We ran HSE06 on r2SCAN geometries on an O atom (bonded to 1 In and 3 Zn; 2.84 Å from the defect) at interstitial H (charge -1; as a hydroxyl; nearest metals Ga at 2.4 Å, Zn at 2.5 Å, Zn at 2.6 Å, In at 2.7 Å and In at 2.8 Å) in amorphous InGaZnO4 (cooled at 3 K/ps) (remark: such values missed their lab check; a learned potential made the glass; metals trap two of the electrons, and in HSE06 such forms are almost never as stable as charge +1; includes a lasting rearrangement of the glass) and found that its ¹⁷O NMR quadrupolar coupling parameter C_Q is 1.06 MHz.